TbFe₄P₁₂ (Im3̄), (110) slab, spin polarization neglected | r²SCAN | surface energy 1.6 J/m²
MgSc₄Al₆O₁₆ (C2) | r²SCAN | formation energy -3.4 eV per atom
Co₁₀Ni₃Si₃₀ (R3̄m) | r²SCAN | volume 13 Å³ per atom
PtSbTe (P2₁3) | r²SCAN | bulk modulus 101 GPa
Mn₄Si₃P (R3) | r²SCAN | magnetic moment 0.9 μB per atom
NaPd₃Si₂ (Imma), (011) slab | r²SCAN | surface energy 1.2 J/m²
Ca2Cu3TaO6 (C2/m) | HSE | computed least direct gap 3.36 eV | computed band gap with spin-orbit coupling 3.30 eV
SeO3 (R-3) | G0W0 with spin-orbit coupling | computed band gap 5.0 eV